mono-Cl-terminated Si(100)-(2×1) (one Cl bonded to each dimer atom), etch step (*Ge)2SiCl2 + HCl(g) → (*Ge)SiCl3 + *GeH (HCl breaking the Si-Ge back bond; once the site has reacted with 1 Cl2; Ge in place of three of the site's Si neighbours), lateral cell area of 1.18 nm²; transition-state theory on rev-vdW-DF2//r2SCAN+rVV10 (remark: r2SCAN+rVV10 missed its lab check on barriers; a lower path may exist; includes the strain of a crowded layer); log10 of the reaction rate per free site (s⁻¹) from the gas at 1 Torr and 25 °C: -22.6; log10 of the reaction rate per free site (s⁻¹) from the gas at 1 Torr and 250 °C: -12.0; log10 of the reaction rate per free site (s⁻¹) from the gas at 1 Torr and 600 °C: -6.1; log10 k (k in s⁻¹) at 25 °C, starting from the adsorbed state: -16.5